## Hf3Ni4Bi4 (I-42m), vacancy on the bismuth sublattice (VBi), on the 4e position, fractional coordinates 0, 0, 0.27
r²SCAN with HSE06 band edges results
remark: further charges may be stable
donor level (+/0) above Ev: 0.34 eV
donor ionization energy (+/0): 0.22 eV

## CdZnS2 (P-4m2), vacancy on the sulfur sublattice (VS)
HSE06 hybrid DFT results
remark: further charges may be stable
transition level (2+/0) above Ev: 1.30 eV
transition level (2+/0) below Ec: 1.24 eV

## NdOs4B4 (P42/n), (100) surface, ending in half a plane of Nd over Os
r2SCAN meta-GGA results
surface formation energy: 2.47 J/m^2

## BiIn3S6 (P21/m)
r²SCAN+rVV10 results
first-neighbor distance r(In–S): 2.51 angstrom
first-neighbor distance r(Bi–S): 2.66 angstrom

## MgCrO4 (Cmcm), interstitial hydrogen (H(i))
r²SCAN with HSE06 band edges results
luminescence band width at 300 K for capture of a hole by the defect with charge 0: 0.66 eV

## defect chalcopyrite CdGa2Se4 (100) surface, terminated by Se over Se and CdGa2, from the bulk band edges
HSE06 hybrid DFT results
electron affinity (EA): 4.64 eV

## Mg2SnSiAs4 (I-4), As vacancy, in the growth that favours it most
r²SCAN+rVV10 with HSE06 band edges results
formation energy with the Fermi level at midgap: 2.31 eV

## nisbite (NiSb2), (010) surface, terminated by Sb over Ni
r2SCAN meta-GGA results
surface formation energy: 0.85 J/m^2

## CuInGeSe4 (I-4), tin replacing indium (SnIn), under the most favorable growth conditions for the defect
r²SCAN+rVV10 with HSE06 band edges results
formation energy with the Fermi level at midgap: 0.61 eV

## TaPNCl7 (P21/c), neutral vacancy on the chlorine sublattice (VCl), 4e site (0.21, 0.0, 0.41), under Cl-rich conditions
r²SCAN+rVV10 results
formation energy before geometry optimization: 2.57 eV
change in total magnetization: 1 Bohr magnetons

## inverse spinel Mg2SnO4 (Imma), antisite magnesium on the tin sublattice (MgSn), under the most favorable growth conditions for the defect
r²SCAN with HSE06 band edges results
remark: further charges may be stable
ΔEf(q = 0) with the Fermi energy at the VBM: 3.64 eV
ΔEf(q = -1) with the Fermi energy at the VBM: 5.22 eV
ΔEf(q = -2) with the Fermi energy at the VBM: 7.29 eV

## YScPt2Ga4 (Amm2), (102) surface, ending in Sc over Ga
r2SCAN meta-GGA results
work function: 3.91 eV